Calculated properties

InTaS2 (P63/mmc) by r2SCAN -> N(E_F) with SOC 0.34 per eV per atom
Mg4NiIrIn2 (No. 187) by r2SCAN -> N(E_F) with SOC 0.55 per eV per atom
TaZn7 (No. 225) by r2SCAN -> N(E_F) with SOC 0.24 per eV per atom, E_coh (SOC) 2.23 eV atom⁻¹
Ag2Au8Ga (No. 12) by r2SCAN -> N(E_F) with SOC 0.28 per eV per atom
Pt3Si (C2/m) by r2SCAN -> N(E_F) with SOC 0.14 per eV per atom, E_coh (SOC) 5.52 eV atom⁻¹
Sr2Pd15Bi2 (No. 166) by r2SCAN -> N(E_F) with SOC 0.96 per eV per atom
MnPd7Sb2Te2 (No. 139) by r2SCAN -> N(E_F) with SOC 0.40 per eV per atom
Y2RhAuIn4 (No. 38) by r2SCAN -> N(E_F) with SOC 0.38 per eV per atom
Rb4AuBr7 (No. 12) by r2SCAN+rVV10 -> N(E_F) with SOC 0.06 per eV per atom
SrGa2Sn4 (No. 65) by r2SCAN -> N(E_F) with SOC 0.39 per eV per atom
Ta2NbMoB4 (No. 38) by r2SCAN -> N(E_F) with SOC 0.29 per eV per atom
NiRh2Pt5 (No. 69) by r2SCAN -> N(E_F) with SOC 1.14 per eV per atom, E_coh (SOC) 5.15 eV atom⁻¹
Pt2AuIn (No. 139) by r2SCAN -> N(E_F) with SOC 0.27 per eV per atom
MgZn4Sn (No. 216) by r2SCAN -> N(E_F) with SOC 0.32 per eV per atom
MgIn5Sn4 (No. 123) by r2SCAN -> N(E_F) with SOC 0.48 per eV per atom
PrCu2Sn2 (No. 129) by r2SCAN -> N(E_F) with SOC 0.33 per eV per atom